With HSE06, we obtain for Cs2Pb2BrCl5 (Cm) a mean distance from Br to its 2 nearest neighbours of 3.052 Å and a mean distance from Cl to its 2 nearest neighbours of 2.922 Å.

Calculations on LuAlBr5Cl (P1) with HSE06+D3 yield a mean distance from Br to its 2 nearest neighbours of 2.629 Å.

With r²SCAN, we obtain for KCdSbBr5Cl (P1) a mean distance from Br to its 2 nearest neighbours of 2.804 Å.

With r²SCAN+D3(BJ), we obtain for Hf2Se4IBr3 (P1) a mean distance from Br to its 2 nearest neighbours of 2.762 Å.

With HSE06, we obtain for RbMgAsBr5Cl (P1) a mean distance from Br to its 2 nearest neighbours of 2.666 Å.

Calculations on Fr2Mn2Br5Cl (Amm2) with HSE06 (remark: not the ground state) yield a mean distance from Br to its 2 nearest neighbours of 2.707 Å.

Calculations on Ba2O8IBr3 (C2) with r²SCAN yield a mean distance from Br to its 2 nearest neighbours of 1.729 Å and a mean distance from I to its 2 nearest neighbours of 1.870 Å.

Calculations on RbScGeBr5Cl (P1) with r²SCAN yield a mean distance from Br to its 2 nearest neighbours of 2.728 Å.

Calculations on CsZnSbBrCl5 (P1) with r²SCAN yield a mean distance from Br to its 2 nearest neighbours of 2.781 Å.